DFT results

| Formula | Space group | Functional | λ_dip (reflectance) [nm] | Reflectance at the dip [%] |
|---|---|---|---|---|
| tetragonal intermetallic Sc2RuPt | #123 | DFT-r2SCAN | 460 | 39 |
| cubic yttrium palladium germanide Y3Pd20Ge6 | #225 | DFT-r2SCAN | 530 | 43 |
| orthorhombic intermetallic Sr3In8Al3 | #71 | DFT-r2SCAN | 690 | 66 |
| Ca3Pt2Ge3 | Cmcm | DFT-r2SCAN | 690 | 38 |